First-principles data

- gaseous Ru(Me-amd)(CO), name: carbonyl(N,N'-dimethylacetamidinato)ruthenium: ωB97M-V//ωB97X-D3(BJ) Ru 4d character of the excess-electron orbital in the relaxed anion 77 %, Ru 5s character of the excess-electron orbital in the relaxed anion 21 %, rms radius of the added electron's orbital at the anion equilibrium geometry 1.4 Å
- gaseous Ru(allyl)Br(CO), name: (allyl)bromo(carbonyl)ruthenium: ωB97M-V//ωB97X-D3(BJ) Ru 4d character of the excess-electron orbital in the relaxed anion 78 %, Br 4p character of the excess-electron orbital in the relaxed anion 8 %, C 2p character of the excess-electron orbital in the relaxed anion 7 %, rms radius of the added electron's orbital at the anion equilibrium geometry 1.5 Å